| Formula | Symmetry | Case | Method | Remark | Result |
|---|---|---|---|---|---|
| alpha-AlF$_{3}$ | R$\bar{3}$c, rhombohedral | niobium incorporated on the aluminum sublattice | DFT-HSE06 | - | E$_{ZPL}$ (hole capture, initial charge 0) 5.95 eV; lattice relaxation energy for hole capture by the 0 charge state 1.42 eV; average phonon energy ⟨ħω⟩ for hole trapping at a defect of charge 0 83 meV; S (Huang–Rhys, lower bound) for h⁺ capture at q = 0 17.1; crossing-point barrier for nonradiative multiphonon hole capture by the center in charge state 0 3.59 eV; peak emission energy E$_{em}$ for hole capture at charge 0 (if radiative) 4.53 eV |
| cubic ordered Ga$_{0.875}$Al$_{0.125}$As | F$\bar{4}$3m, cubic | tantalum incorporated on the aluminum sublattice, alloy with an ordered atomic arrangement | r2SCAN with HSE06 band edges | - | 0–0 transition energy for electron capture starting from charge state +1 0.89 eV; Franck–Condon relaxation energy on electron trapping by the +1 charge state 0.09 eV; emission FWHM at 300 K for electron capture in charge state +1 0.16 eV |
| cubic ordered Ga$_{0.75}$Al$_{0.25}$P | P$\bar{4}$3m, cubic | interstitial iron, alloy with an ordered atomic arrangement | DFT-HSE06 | a lower state may be missing; this method missed its lab check on levels | 0–0 transition energy for electron capture starting from charge state +2 1.75 eV; Franck–Condon relaxation energy on electron trapping by the +2 charge state 0.15 eV; mean phonon energy E$_{ph}$ for capture of an electron by the +2 charge state 34 meV; lower bound to the Huang-Rhys S factor for electron capture at a centre in charge state +2 4.3; classical CC-diagram barrier to nonradiative electron trapping by a defect of charge +2 4.40 eV; luminescence band maximum for radiative capture of an electron by the defect with charge +2 1.61 eV |
| cubic ordered Mg$_{0.25}$Zn$_{0.75}$Se | P$\bar{4}$3m, cubic | niobium incorporated on the zinc sublattice, alloy with an ordered atomic arrangement | r2SCAN with HSE06 band edges | - | 0–0 transition energy for electron capture starting from charge state +2 1.92 eV; Franck–Condon relaxation energy on electron trapping by the +2 charge state 0.29 eV; mean phonon energy E$_{ph}$ for capture of an electron by the +2 charge state 27 meV; lower bound to the Huang-Rhys S factor for electron capture at a centre in charge state +2 10.8; classical CC-diagram barrier to nonradiative electron trapping by a defect of charge +2 2.27 eV; emission FWHM at 300 K for electron capture in charge state +2 0.30 eV |
| tetragonal ordered Mg$_{0.5}$Zn$_{0.5}$Se | P$\bar{4}$m2, tetragonal | germanium incorporated on the selenium sublattice, alloy with an ordered atomic arrangement | DFT-HSE06 | - | E$_{ZPL}$ (hole capture, initial charge -1) 1.91 eV; lattice relaxation energy for hole capture by the -1 charge state 0.54 eV; average phonon energy ⟨ħω⟩ for hole trapping at a defect of charge -1 26 meV; S (Huang–Rhys, lower bound) for h⁺ capture at q = -1 21.0; crossing-point barrier for nonradiative multiphonon hole capture by the center in charge state -1 0.86 eV; peak emission energy E$_{em}$ for hole capture at charge -1 (if radiative) 1.37 eV |
| trigonal YOF | - | platinum incorporated on the yttrium sublattice | r2SCAN with HSE06 band edges | - | E$_{ZPL}$ (hole capture, initial charge -3) 4.49 eV; lattice relaxation energy for hole capture by the -3 charge state 1.68 eV; average phonon energy ⟨ħω⟩ for hole trapping at a defect of charge -3 36 meV; S (Huang–Rhys, lower bound) for h⁺ capture at q = -3 46.1; crossing-point barrier for nonradiative multiphonon hole capture by the center in charge state -3 1.17 eV; free-to-bound emission linewidth at 300 K (hole capture in charge state -3) 0.75 eV |
| α-Ga$_{2}$O$_{3}$ | R$\bar{3}$c, rhombohedral | interstitial manganese | DFT-HSE06 | a lower state may be missing; this method missed its lab check on levels | E$_{ZPL}$ (hole capture, initial charge +2) 2.69 eV; lattice relaxation energy for hole capture by the +2 charge state 1.63 eV; average phonon energy ⟨ħω⟩ for hole trapping at a defect of charge +2 64 meV; S (Huang–Rhys, lower bound) for h⁺ capture at q = +2 25.6; crossing-point barrier for nonradiative multiphonon hole capture by the center in charge state +2 0.17 eV; peak emission energy E$_{em}$ for hole capture at charge +2 (if radiative) 1.06 eV |
| orthorhombic SrBi$_{2}$Ta$_{2}$O$_{9}$ | Cmc2$_{1}$, orthorhombic | manganese incorporated on the bismuth sublattice | r2SCAN with HSE06 band edges | this method missed its lab check on levels | 0–0 transition energy for electron capture starting from charge state +1 2.27 eV; Franck–Condon relaxation energy on electron trapping by the +1 charge state 1.42 eV; mean phonon energy E$_{ph}$ for capture of an electron by the +1 charge state 68 meV; classical CC-diagram barrier to nonradiative electron trapping by a defect of charge +1 0.13 eV; emission FWHM at 300 K for electron capture in charge state +1 0.79 eV |
| tetragonal ordered AlSb$_{0.5}$As$_{0.5}$ | P$\bar{4}$m2, tetragonal | interstitial ruthenium, alloy with an ordered atomic arrangement | DFT-HSE06 | a lower state may be missing; this method missed its lab check on levels | E$_{ZPL}$ (hole capture, initial charge 0) 0.77 eV; lattice relaxation energy for hole capture by the 0 charge state 0.16 eV; average phonon energy ⟨ħω⟩ for hole trapping at a defect of charge 0 26 meV; S (Huang–Rhys, lower bound) for h⁺ capture at q = 0 6.2; crossing-point barrier for nonradiative multiphonon hole capture by the center in charge state 0 0.57 eV; peak emission energy E$_{em}$ for hole capture at charge 0 (if radiative) 0.60 eV |
| diamond cubic Si | - | calcium on a lattice site | DD-RSH-CAM | a charge may not be stable; not converged with the cell's size | E$_{ZPL}$ (hole capture, initial charge -1) 0.59 eV |
| cubic ordered Mg$_{0.75}$Cd$_{0.25}$Te | P$\bar{4}$3m, cubic | interstitial ruthenium, alloy with an ordered atomic arrangement | DD-RSH-CAM | a lower state may be missing; this method missed its lab check on levels | E$_{ZPL}$ (hole capture, initial charge 0) 2.13 eV; lattice relaxation energy for hole capture by the 0 charge state 0.43 eV; peak emission energy E$_{em}$ for hole capture at charge 0 (if radiative) 1.70 eV; free-to-bound emission linewidth at 300 K (hole capture in charge state 0) 0.36 eV |
| rutile TiO2 | P42/mnm | Fe on Ti's site | DD-RSH-CAM | this method missed its lab check on levels | E$_{ZPL}$ (hole capture, initial charge -2) 3.44 eV; lattice relaxation energy for hole capture by the -2 charge state 0.96 eV; average phonon energy ⟨ħω⟩ for hole trapping at a defect of charge -2 80 meV; S (Huang–Rhys, lower bound) for h⁺ capture at q = -2 12.0; crossing-point barrier for nonradiative multiphonon hole capture by the center in charge state -2 1.62 eV; peak emission energy E$_{em}$ for hole capture at charge -2 (if radiative) 2.49 eV |
| cubic SrTiO$_{3}$ | Pm$\bar{3}$m, cubic | manganese incorporated on the strontium sublattice | r2SCAN with HSE06 band edges | this method missed its lab check on levels | 0–0 transition energy for electron capture starting from charge state +2 1.91 eV; Franck–Condon relaxation energy on electron trapping by the +2 charge state 1.26 eV; mean phonon energy E$_{ph}$ for capture of an electron by the +2 charge state 75 meV; lower bound to the Huang-Rhys S factor for electron capture at a centre in charge state +2 16.7; classical CC-diagram barrier to nonradiative electron trapping by a defect of charge +2 0.08 eV |
| ordered Hf$_{0.5}$Zr$_{0.5}$O$_{2}$ | P$\bar{1}$, triclinic | palladium incorporated on the hafnium sublattice, alloy with an ordered atomic arrangement | DD-RSH-CAM | - | 0–0 transition energy for electron capture starting from charge state -1 3.53 eV; Franck–Condon relaxation energy on electron trapping by the -1 charge state 1.93 eV; mean phonon energy E$_{ph}$ for capture of an electron by the -1 charge state 49 meV; classical CC-diagram barrier to nonradiative electron trapping by a defect of charge -1 0.33 eV; luminescence band maximum for radiative capture of an electron by the defect with charge -1 1.60 eV; emission FWHM at 300 K for electron capture in charge state -1 0.84 eV |
| InAlP2 | P-4m2 | Cr on In's site | DFT-HSE06 | this method missed its lab check on levels | 0–0 transition energy for electron capture starting from charge state 0 1.25 eV; Franck–Condon relaxation energy on electron trapping by the 0 charge state 0.22 eV; mean phonon energy E$_{ph}$ for capture of an electron by the 0 charge state 38 meV; lower bound to the Huang-Rhys S factor for electron capture at a centre in charge state 0 5.6; classical CC-diagram barrier to nonradiative electron trapping by a defect of charge 0 1.25 eV; luminescence band maximum for radiative capture of an electron by the defect with charge 0 1.04 eV |
| tetragonal ordered Ga$_{0.5}$Al$_{0.5}$Sb | P$\bar{4}$m2, tetragonal | zirconium incorporated on the gallium sublattice, alloy with an ordered atomic arrangement | DFT-HSE06 | this method missed its lab check on levels | E$_{ZPL}$ (hole capture, initial charge 0) 0.57 eV; lattice relaxation energy for hole capture by the 0 charge state 0.07 eV; peak emission energy E$_{em}$ for hole capture at charge 0 (if radiative) 0.51 eV; free-to-bound emission linewidth at 300 K (hole capture in charge state 0) 0.14 eV |
| rutile MgF$_{2}$ | - | barium incorporated on the magnesium sublattice | DD-RSH-CAM | - | 0–0 transition energy for electron capture starting from charge state +1 10.92 eV; Franck–Condon relaxation energy on electron trapping by the +1 charge state 3.34 eV; mean phonon energy E$_{ph}$ for capture of an electron by the +1 charge state 70 meV; lower bound to the Huang-Rhys S factor for electron capture at a centre in charge state +1 48.1; classical CC-diagram barrier to nonradiative electron trapping by a defect of charge +1 4.29 eV; luminescence band maximum for radiative capture of an electron by the defect with charge +1 7.57 eV |
| monoclinic Al$_{7}$BN$_{8}$ | Cm, monoclinic | rhenium incorporated on the aluminum sublattice, atomically ordered alloy, substitution at the 4b Wyckoff site, 4 neighbouring N atoms, average site–N distance 1.90 Å | DD-RSH-CAM | - | E$_{ZPL}$ (hole capture, initial charge +1) 3.08 eV; lattice relaxation energy for hole capture by the +1 charge state 1.21 eV; average phonon energy ⟨ħω⟩ for hole trapping at a defect of charge +1 68 meV; S (Huang–Rhys, lower bound) for h⁺ capture at q = +1 17.8; crossing-point barrier for nonradiative multiphonon hole capture by the center in charge state +1 0.73 eV; peak emission energy E$_{em}$ for hole capture at charge +1 (if radiative) 1.88 eV |
| galena (PbS) | Fm-3m | Rh on Pb's site | DFT-HSE06 | this method missed its lab check on levels | E$_{ZPL}$ (hole capture, initial charge 0) 0.48 eV |
| 3R-MoS$_{2}$ | R3m, rhombohedral | bismuth incorporated on the molybdenum sublattice | DD-RSH-CAM | a charge may not be stable; this method missed its lab check on levels | E$_{ZPL}$ (hole capture, initial charge -2) 1.10 eV; lattice relaxation energy for hole capture by the -2 charge state 0.07 eV; peak emission energy E$_{em}$ for hole capture at charge -2 (if radiative) 1.04 eV; free-to-bound emission linewidth at 300 K (hole capture in charge state -2) 0.14 eV |
| bromellite (BeO) | - | interstitial potassium | r2SCAN with HSE06 band edges | a lower state may be missing; the carriers may be the host's own | E$_{ZPL}$ (hole capture, initial charge 0) 7.04 eV; lattice relaxation energy for hole capture by the 0 charge state 2.20 eV; average phonon energy ⟨ħω⟩ for hole trapping at a defect of charge 0 104 meV; S (Huang–Rhys, lower bound) for h⁺ capture at q = 0 21.2; crossing-point barrier for nonradiative multiphonon hole capture by the center in charge state 0 2.67 eV; free-to-bound emission linewidth at 300 K (hole capture in charge state 0) 1.14 eV |
| cubic La2O3 | Ia-3 | interstitial Cu | DFT-HSE06 | a lower state may be missing; the carriers may be the host's own; this method missed its lab check on levels | 0–0 transition energy for electron capture starting from charge state +2 3.78 eV; Franck–Condon relaxation energy on electron trapping by the +2 charge state 1.18 eV; mean phonon energy E$_{ph}$ for capture of an electron by the +2 charge state 56 meV; lower bound to the Huang-Rhys S factor for electron capture at a centre in charge state +2 20.9; classical CC-diagram barrier to nonradiative electron trapping by a defect of charge +2 1.43 eV; luminescence band maximum for radiative capture of an electron by the defect with charge +2 2.60 eV |